DFT results

Task: estimate the DFT-PBEsol result for the band of the antisymmetric N-C stretch of CH3 bonded to N (mixed with the rock of CH3 bonded to N; one mode per cell) at the reacting site before the step O-Hf(C5H5)(NMe2)(OH)* + H2O → O-Hf(C5H5)(OH)2* + HNMe2 (earlier: HfCp(NMe2)3 binds at O-H and loses NMe2 as HNMe2, then H2O replaces the grafted group's NMe2 with OH, releasing HNMe2) on α-cristobalite SiO₂(101) slab bearing 4.9 single silanols (≡Si-OH) per square nanometer of surface (1.6 nm² cell) (remark: not checked against measurements; rough, from few k-points).
Answer: in-plane IR intensity per cell (x + y) 36 km/mol